Computed values

r²SCAN run on amorphous indium gallium zinc oxide with an atomic ratio of In:Ga:Zn = 2:1:3, O atom (bonded to 2 In and 2 Zn; 3.09 Å from the defect) at an O vacancy holding two H (charge +2; as one H on metal and a hydroxyl; the missing O was bonded to 3 In and 1 Zn; nearest metals In at 2.1 Å, In at 2.1 Å, Zn at 2.5 Å, In at 2.6 Å and Zn at 3.2 Å) (remark: such values missed their lab check; a learned potential made the glass) finished: ¹⁷O quadrupolar coupling constant C_Q = -1.01 MHz, quadrupolar asymmetry = 0.66
B3LYP-D4/C-PCM run on the second intermediate in the aqueous cleavage of the Ge-O bond of Ge(GeH3)2(OH)-OGeH3 (a cluster model of germanium's native oxide) by H2O2 (keeping its O-O bond), 3 further explicit waters, etchant at 1 mol/L, associative path; at this point: adduct finished: Ge–O distance to the leaving group = 1.951 Å
r2SCAN+rVV10 run on structurally rearranged amorphous SiO₂ carrying free OH groups after adsorbing 4.1 HF molecules per square nanometer, removal of one surface atom as SiF4(g), 1.45 nm^2 surface supercell (remark: not checked against measurements; a rebuilt layer, which a real surface needn't reach; an upper bound; one patch of a glass that a learned potential made) finished: ΔE_rem (minimum over sites found, any ligands supplied by the surface) = 6.26 eV
HSE06 on r2SCAN geometries run on amorphous HfO₂ surface with 6.7 nm⁻² OH, modified by OH→Cl replacement at 1.7 nm⁻², recoil ejection of Hf from the surface, surface-normal outward recoil, Hf with 6 Hf-O / 1 Hf-Cl bonds to the surface, 3.57 Å below the topmost atom, lateral cell 1.19 nm², 0 K (remark: not checked against measurements; a learned potential made the glass) finished: unrelaxed removal energy of neutral Hf (all atoms fixed) = 25.17 eV
HSE06 run on HfZrO4 (space group Pc), Ga on Hf's site next to N on O's site, an ordered alloy, in its lowest form at each charge (remark: it may have changed its form; not checked against measurements) finished: formation enthalpy change of the defect in charge state -2 with +2% equibiaxial strain in the (001) plane, Fermi energy at the valence-band edge = -80 meV
r²SCAN run on amorphous In-Ga-Zn oxide (In:Ga:Zn = 10:1:1), O atom (bonded to 4 In; 3.74 Å from the defect) at an O vacancy holding one H (charge +1; as H on metal; the missing O was bonded to 1 In, 1 Ga and 1 Zn; nearest metals Ga at 1.8 Å, Zn at 2.0 Å, In at 2.2 Å, In at 3.3 Å and In at 3.7 Å) (remark: not checked against measurements; a learned potential made the glass; the structure isn't a minimum in HSE06; without the cell's charged background, about 0.2 eV higher per unit of positive charge; with the core hole its sign may differ) finished: initial-state ΔBE(O 1s) vs. the O mean in the defect-free film = 0.27 eV, defect-induced initial-state shift in the O 1s binding energy of the same atom = 0.02 eV
one-shot HSE06 on r2SCAN+rVV10 orbitals and geometries run on unsupported (0001)-oriented slab of 4 cation layers from the P-3m1 hexagonal polymorph of La₂O₃, (2×2) cell, 1 × (O replaced by 2 Cl) on each face per 53 Å² cell, indexed on a 3.9 × 3.9 × 6.1 Å cell (remark: not checked against measurements; the film left that phase as it relaxed, and what it became depends on the search; the k-mesh can miss a band edge) finished: ionization energy averaged over both surfaces = 7.42 eV, electron affinity referenced to the mean vacuum level of the two surfaces = 2.48 eV, calculated VBM–CBM gap (counting any surface states) = 4.9 eV
HSE06 on r2SCAN geometries run on Zn₂SnO₄ (P₄₁₂₂) doped with 3.1×10^21 cm^-3 Ta on Zn sites (12.5% substitution), periodically repeated neutral dopants, site with 6 O neighbors and point symmetry 1, r2SCAN lattice constants of the pristine host, no SOC (remark: not checked against measurements) finished: mean position of the majority-spin Ta d resonance in the conduction band with respect to the valence band top = 6.46 eV, low-energy edge of the majority-spin tantalum d level in the conduction band, referenced to the valence band top = 6.20 eV, majority-spin Ta d CB resonance, upper edge above E_v = 6.85 eV, occupancy of the Ta d level in the conduction band, majority spin = 0.0 %, localization on Ta of the majority-spin Ta d level in the CB = 50 %